At the LDA level, Nb2S (No. 129) (under uniaxial strain of +3% in the [110] direction, other dimensions fixed) shows a density of electronic states g(E) within roughly 0.2 eV on either side of the Fermi level of 0.658 states/eV per atom, a strain energy of 12.42 meV per atom and a uniaxial tensile stress (negative in compression) of 8.360 GPa.
At the Stillinger-Weber (force field) level, Cd8S3SeTe4 (No. 156) shows a Hill-averaged shear modulus G_H of 25.71 GPa, a Hill-averaged Young's modulus of 65.54 GPa, an elastic constant C11 of 81.24 GPa, an elastic constant C12 of 31.66 GPa, an elastic constant C13 of 29.60 GPa and an elastic constant C33 of 92.37 GPa.
According to GGA-PBEsol, AgAu2SF2 (No. 71) has a volume per atom of 16.8 Å^3/atom.
According to r²SCAN, ScNaS2 (No. 166) has a lowest ω_opt(Γ) (< 0 if imaginary) of -98.45 cm⁻¹, an average electronic part of the relative permittivity of 4.910 and a directionally averaged long-wavelength refractive index of 2.216.
At the vdW-DF3-opt1 level, KHI2 (No. 140) shows a lowest ω_opt(Γ) (< 0 if imaginary) of 28.78 cm⁻¹.
According to PET-OMat-S (machine-learned potential), Cu2C (No. 225) has a bulk modulus B of 180 GPa.
At the vdW-DF-cx level, Ca3CdF8 (No. 221) shows a volume per atom of 13.4 Å^3/atom.
At the GGA-PBEsol level, Ba2Ir (No. 186) shows a ρ(300 K) of 66.2 micro-ohm cm.
According to MS-PBEl, Ti6HfAl (P-6m2) has an E_f of -0.07 eV per atom.
At the r2SCAN+D3(BJ) level, SnPtS2Se2 (No. 12) (uniaxial strain ∥ [001]: -1.6%) shows a strain energy of 2.445 meV per atom and a uniaxial tensile stress (negative in compression) of -2.067 GPa.
According to r²SCAN, YInF6 (No. 225) has a volume per atom of 19.1 Å^3/atom.
At the GGA-PBEsol level, ScHf3Zr2 (No. 189) (remark: without LO-TO splitting) shows a top zone-centre optical mode of 218 cm⁻¹.
According to GGA-PBEsol, Cd2GeSiSb4 (I-4) has a volume per atom of 30.4 Å^3/atom.
At the HSE level, SnHgS2 (No. 156) (remark: doubtful: it relaxed to a cell whose proportions differ from the given one's by over 8%) shows a volume per atom of 30.5 Å^3/atom.
According to GGA-PBEsol, Ga2Te3 (No. 9) (remark: without LO-TO splitting) has a top zone-centre optical mode of 232 cm⁻¹.
At the GGA-PBEsol level, Mg2HgO3 (No. 166) shows a volume per atom of 11.8 Å^3/atom.